First-principles data

Measurements on undoped ZnSiAs2 (chalcopyrite, I-42d) find a band gap of 1.7 eV (298 K). We ran LDA on Ni substituting for Zn in chalcopyrite ZnSiAs2 [I-42d] (1 in 8) (remark: doubtful: the moment doesn't fit the electron count, so bands are partly filled on this k-mesh) and found that its calculated widest DOS gap near the Fermi level EF is 0.691 eV and its calculated ε(lowest unoccupied) − ε(highest occupied) is 0.000 eV.
We ran PBEsol+SOC on the (100) surface of CoPtCu2 [I4/mmm] (3.6 Å film) (remark: doubtful: it includes the strain energy of another functional's geometry) and found that its surface formation energy is 2.11 J/m^2.
We ran rMS-RPBEl on a neutral Ca-site vacancy (V_Ca) (14-fold site) in Ca2PdAu3In2 [No. 156] (32-atom supercell, referenced to the pure elements) (remark: doubtful: it includes the strain energy of another functional's geometry) and found that its energy of formation is 2.87 eV.
When Y5Ir3 [No. 193] is calculated with LDA, the average DOS within approximately ±0.4 eV of the Fermi level is 0.708 states/eV per atom.
We ran HSE06 on Ag6NiRh2Au3 [Cmmm] and found that its calculated electronic band gap is 0.00 eV.
We ran HSEsol on the (110) surface of Pt2Au [I4/mmm] (7.9 Å film) (remark: doubtful: it includes the strain energy of another functional's geometry) and found that its surface formation energy is 1.92 J/m^2.
When C on the N site (C_N) (4-fold site) in Hf4N5 [No. 87] (1 out of 20) is calculated with PBEsol, the substitution energy is 2.93 eV.
When the (001) PdAu2In6 surface [No. 71] (film 13.7 angstroms in thickness) is calculated with SG4, the average DOS within approximately ±0.2 eV of the Fermi level is 0.453 states/eV per atom.
We ran PBEsol on Se on the S site (Se_S) (site 1 of 3) in wurtz-stannite Ag2CdSiS4 (1 out of 16) and found that its substitution energy is 0.36 eV.
When the (010) surface of ScTeSe [Cmcm] (14.5 Å film) is calculated with HSE06, the calculated electronic band gap is 0.00 eV.
We ran r2SCAN on a neutral Ga-site vacancy (V_Ga) (site 3 of 6) in Ga6AlPAs6 [No. 160] (42-site supercell) and found that its mean radial shift ⟨Δr⟩ of the defect's first neighbours (negative if inward) is -0.214 Å and its greatest distance moved by any host atom is 0.220 Å.
When Ca on the Cu site (Ca_Cu) in wurtz-stannite Cu2HgSiS4 (1 out of 8) is calculated with HSE06 (remark: doubtful: it includes the strain energy of another functional's geometry), the substitution energy is -1.43 eV.
We ran r2SCAN+D3(BJ) on the (111) surface of Sc6In2O [Fm-3m] (15.4 Å film) and found that its surface formation energy is 1.54 J/m^2.
When Sr3Rh4Bi4 [No. 121] is calculated with r2SCAN, the cell length a is 8.315 Å and the lattice parameter c is 8.313 Å.
When BaMgCu2 [No. 194] is calculated with r2SCAN, the average DOS within approximately ±0.2 eV of the Fermi level is 0.559 states/eV per atom.
We ran BEEF-vdW on a neutral Rh-on-Mg antisite (Rh_Mg) in MgRh2PdB [No. 123] (30-atom supercell, referenced to the pure elements) (remark: doubtful: it includes the strain energy of another functional's geometry) and found that its energy of formation is 2.42 eV.
We ran PBEsol on Mg2CdHgSe4 [No. 8] (remark: without LO-TO splitting) and found that its top zone-centre optical mode is 287 cm⁻¹.
When the (10-10) Ca2Zn3Al surface [No. 194] (film 4.8 angstroms in thickness) is calculated with r2SCAN, the electron work function is 2.85 eV.
When Ba4Mo2S5O3 [No. 12] is calculated with PBEsol, the cell volume per atom is 20.3 A^3/atom.
We ran r2SCAN on a (10-10) film of V6Au (about 10 Å thick ({541} on the underlying cubic axes), with Mn for the outermost V) and found that its average DOS within approximately ±0.2 eV of the Fermi level is 1.066 states/eV per atom.
When the (11-20) Al2B3P4As surface [No. 160] (film 6.9 angstroms in thickness) is calculated with HSE06, the calculated minimum vertical band gap is 1.622 eV.
When a neutral Sc vacancy in ScCo4Al3 [P4/mmm] (32-atom cell, from the pure elements) is calculated with PBEsol, the energy of formation is 3.52 eV.
When Ag2AlF5 [No. 107] is calculated with vdW-DF3-opt1 (remark: doubtful: this method may have relaxed the cell to another structure than the given one), the cell volume per atom is 13.5 A^3/atom.
When the (11-20) surface of BaGaSnH [P3m1] (9.0 Å film) is calculated with HISS+SOC, the VBM depth below vacuum is 4.06 eV.
We ran PBEsol on Y6FeSn2 [No. 189] and found that its average DOS within approximately ±0.2 eV of the Fermi level is 0.821 states/eV per atom, its spin polarisation of the electronic states near the Fermi level is -1.10 %, its Voigt–Reuss–Hill shear modulus is 32.19 GPa, its aggregate Young's modulus Y (VRH) is 81.67 GPa, its C11 is 103.3 GPa and its C12 is 31.26 GPa.
When a neutral Si-site vacancy (V_Si) (9-fold site) in Co6ZrSi4 [No. 187] (33-atom supercell, referenced to the pure elements) is calculated with r2SCAN, the energy of formation is 4.26 eV.
When the (100) BaMgIn3 surface [No. 119] (film 7.2 angstroms in thickness) is calculated with r2SCAN, the electron work function is 3.60 eV.
When a neutral Br-site vacancy (V_Br) in Rb4MnBr6 [No. 167] (44-site supercell) is calculated with HSE06, the calculated widest DOS gap near the Fermi level EF is 3.319 eV, the calculated ε(lowest unoccupied) − ε(highest occupied) is 0.619 eV, the net magnetic moment of the simulation cell (spin only) is 19 Bohr magnetons and the largest on-site spin moment is 4.690 Bohr magnetons.
We ran PBEsol on a neutral Zn-on-Zr antisite in ZrCoZnIn [F-43m] (32-atom cell) and found that its average DOS within approximately ±0.4 eV of the Fermi level is 0.607 states/eV per atom, its spin polarisation of the electronic states near the Fermi level is -5.63 %, its net magnetic moment of the simulation cell (spin only) is 0.871 Bohr magnetons and its largest on-site spin moment is 0.341 Bohr magnetons.
We ran HSEsol on a (010)-oriented slab of CaMgO2 (≈9 Å thick, Mg → Cd substitution at the outermost Mg sites) and found that its calculated electronic band gap is 3.33 eV.
We ran HSE06 on a neutral Al-on-In antisite (Al_In) (next to 2 As and 2 P) in In3Al3P2As4 [No. 21] (24-site supercell) and found that its calculated widest DOS gap near the Fermi level EF is 1.946 eV and its calculated ε(lowest unoccupied) − ε(highest occupied) is 1.946 eV.
When the (001) Ti2TaNb3 surface [No. 2] (film 13.8 angstroms in thickness) is calculated with r2SCAN+D3(BJ)-ATM, the average DOS within approximately ±0.2 eV of the Fermi level is 1.427 states/eV per atom.